Computed values

Compound; Space group; Case; Theory; Remark; Result
m-zirconium(IV) oxide; -; Ca substituting for Zr neighboring Ta substituting for Zr, charge -1, atom: O with 1 Ta at 1.86 Å, 1 Zr at 2.16 Å and 1 Ca at 2.26 Å, 1.9 Å from the defect; r²SCAN ΔSCF; such values missed their lab check; "O 1s XPS chemical shift vs. the equivalent site in the defect-free crystal 0.09 eV; O 1s BE shift referenced to the mean over O sites in the pristine host -0.14 eV; initial-state contribution to the O 1s core-level shift relative to the same site in the perfect crystal 0.10 eV; final-state term of the O 1s CLS (referenced to the equivalent site in the defect-free bulk) -0.01 eV"
reaction Ir(C2H4)2(acac)* → Ir(C2H4)(acac)* + C2H4* on Ir(211) precovered with 2.2 B per nm²; -; 1.82 nm² cell, acac: acetylacetonate; optB88-vdW//rev-vdW-DF2; "the same calculation in rev-vdW-DF2 missed its lab check on clean surfaces' barriers; it may split as it lands; DFT didn't follow the whole path"; transition-state energy relative to the adsorbed reactant 0.19 eV
V_Ga close to the coherent Al0.5Ga0.5N/GaN(0001) heterointerface, Al0.5Ga0.5N strained to GaN; -; 1.6 Å into the Al0.5Ga0.5N from interface 1, the Ga face, (0001), of GaN against Al0.5Ga0.5N, at a site bonded to 4 N; DFT-HSE06; "one site in one model; a metastable level; the defect moves or rebonds away from this site; a broken-symmetry spin state; this method missed its lab check; includes rebonding"; "vertical CTL from q = +2 to q = +1 with respect to the GaN VBM 2.54 eV; Franck-Condon shift in the final state of the +2 → +1 charge transition 1.93 eV; 1D configuration coordinate offset ΔQ, charge states +2/+1 10.6 amu^½ Å"
amorphous In-Ga-Zn oxide (In:Ga:Zn = 2:1:3); -; "O atom (neighbours Ga at 1.79 Å (which has 4 O), In at 2.13 Å (5 O), In at 2.17 Å (4 O); 2.68 Å from the defect) at an O vacancy (charge 0; the missing O was bonded to 1 In, 2 Ga and 1 Zn; nearest metals Ga at 1.5 Å, In at 1.9 Å, Zn at 2.0 Å, Ga at 2.4 Å and In at 3.2 Å), 1 eV broadening, energy scale calibrated to ZnO's measured peak"; LAK with a full core hole on r²SCAN geometries; "not checked against measurements; a learned potential made the glass"; "peak absorption cross section at the oxygen K edge (1st peak out of 4) 1.00 Mb; absolute height of the 2nd of 4 peaks in the oxygen K-edge absorption spectrum 0.60 Mb; O K-edge XANES intensity at the top of peak 3 of 4 (as a cross section) 0.80 Mb; O K-edge XAS intensity at the top of peak 4 of 4 (as a cross section) 0.49 Mb"
gaseous MnCp(CO)(NCMe)⁺; -; sextet, cation of: (acetonitrile)(carbonyl)(cyclopentadienyl)manganese; ωB97X-D3(BJ); a ground state's spin is unsure; "Hirshfeld atomic charge of Mn 0.45 e; Hirshfeld charge on the Cp ligand 0.02 e; Hirshfeld fragment charge of CO 0.20 e; ligand charge (Hirshfeld), acetonitrile 0.33 e; Hirshfeld N_α − N_β for the Mn atom 4.53; Hirshfeld spin density on the cyclopentadienyl ligand 0.30"
lead monoselenide (PbSe); Fm-3m, cubic; mode I cleavage on (111), cut between atomic planes 1.78 Å apart, with Se outermost on one side and Pb on the other; DFT-r2SCAN; "not checked against measurements; may depend on the slab's thickness"; "work of cleavage into two relaxed (1×1) surfaces 1.805 J m⁻²; unrelaxed work of separation (both surfaces combined) 2.65 J m⁻²; rigid W_sep per broken bond 0.91 eV"
amorphous HfO2 film on amorphous In3GaZn2O8; -; "O atom (bonded to 1 H at 0.99 Å, 1 Zn at 2.13 Å, 1 Hf at 2.20 Å and 1 In at 2.37 Å; bonded to the added H; 0.6 Å into the amorphous In3GaZn2O8 from the interface) at an O vacancy with added H (charge +3; 1.1 Å into the amorphous In3GaZn2O8 from the interface) in a stack"; PBEsol ΔSCF on HSE06 geometries; "atoms' shifts narrowly missed their lab check; one small model of the interface; includes a wider rearrangement of the stack; atoms move off their sites; the passivant doesn't stay bonded at the defect"; "O 1s chemical shift relative to the same atom in the absence of the defect 1.60 eV; ΔE_B^initial(O 1s) vs. the same atom without the defect 0.97 eV; final-state contribution to the O 1s core-level shift relative to the same atom without the defect 0.63 eV"
O vacancy near the interface of a-SiO2 on ML MoS2; -; 6.1 Å into the amorphous SiO2 from interface 1, at a site bonded to 2 Si; r²SCAN+rVV10; "one site in one model; shallow levels aren't counted"; "ground-state charge for an electron chemical potential at the VBM of monolayer MoS2 2 e; energetically favored charge state for a Fermi energy at the bottom of the conduction band of single-layer MoS2 0.00 e"
first-order saddle point for water cleavage of the Ta-O bond of TaO(OH)2-OTaO(OH)2 (a cluster model of Ta2O5) in the aqueous phase; -; "1 further explicit water, in pure water, hydrolysis; at this point: Ta-O breaks"; ωB97M-V/SMD//B3LYP-D4; -; "Wiberg index of the scissile Ta–O bond to the leaving group 0.05; IAO charge on the central Ta atom 2.02 e; IAO atomic charge on the departing O atom -0.86 e"
interstitial O at the asymmetric 52.2° grain boundary (3 -4 0)/(2 -11 10) (Σ75) in CsCl-type NiAl; -; site ranked 17 of 141 from the most stable by a learned potential, 0.81 solute atoms per nm²; DFT-PBEsol; "not checked against measurements; counted from an added atom in the bulk, though it's lower there on a host's site; may depend on the cell's size"; segregation energy from an interstitial site in bulk NiAl (negative if bound) -1.28 eV
clean monoclinic HfO2(-111) slab; -; "C atom (bonded to 3 H and Al; C-Al 1.99 Å) of intact adsorbed AlMe3, coverage 0.76 per nm²"; r²SCAN on r²SCAN+rVV10 geometries; -; "Bader atomic charge q(C) in the electronic ground state -0.64 e; final-state Bader charge of C, including the core-hole charge -1.32 e; number of electrons gained by the adsorbate on core-hole formation from Bader analysis, which overestimates the charge transfer 0.12"
MgZn7Se8; F-43m, cubic; Be substituting for Zn, an ordered alloy, on the 24g site with 4 Se neighbours at a mean 2.46 Å; DFT-r2SCAN; -; net atomic charge of Be from Bader analysis, defect charge state 0 1.64 e
cubic yttrium sesquioxide; Ia-3, cubic; interstitial H neighboring an O interstitial, charge -1, C1 symmetry, local vibrational mode: the 5th highest of 5, mostly of atoms other than the defect's H and O; DFT-r2SCAN; "its lab check passed, but had no case like this; may lie within the host's longitudinal optical band"; harmonic vibrational frequency 628 1/cm
bare Mo(110) surface; -; "N atom (in C8H20N2Si; bonded to 2 C and Si, and to Mo of the surface) of reacted SiH2(NEt2)2 (split into C8H21N2Si (on Mo) and H (on Mo)), coverage 0.65 per nm²"; RPBE ΔSCF on r²SCAN+rVV10 geometries; "not checked against measurements; other products may be lower"; core-level N 1s binding-energy shift (relative to N bonded to 2 C and Si in gaseous SiH2(NEt2)2, after adding the adsorbate-free surface's work function) -0.26 eV
alpha-quartz silicon(IV) oxide; -; C substituting for O neighboring F substituting for O, net spin 0 μB at charge +3 and 1 μB at charge +2; DFT-HSE06; "one charge is never the lowest (negative U); the pair isn't bound at some charges; an unsure charge correction; such values missed their lab check"; "lattice relaxation energy in charge state +3, starting from the relaxed structure of charge state +2 1.58 eV; Huang–Rhys factor for lattice relaxation after the charge-state change +2 → +3, evaluated in charge state +3 26; effective phonon frequency ħΩ for charge state +3 in the +3/+2 configuration coordinate diagram 53 meV; lattice relaxation energy in charge state +2, starting from the relaxed structure of charge state +3 1.60 eV; Huang–Rhys factor for lattice relaxation after the charge-state change +3 → +2, evaluated in charge state +2 27; effective phonon frequency ħΩ for charge state +2 in the +3/+2 configuration coordinate diagram 53 meV"
Rh(CH2CHCH2)3* + O* -> Rh(CH2CHCH2)2* + CH2CHCH2O* on Rh (111); -; -; optB88-vdW//rev-vdW-DF2; this method puts whole depositions too far uphill; reaction energy with each species adsorbed separately -1.30 eV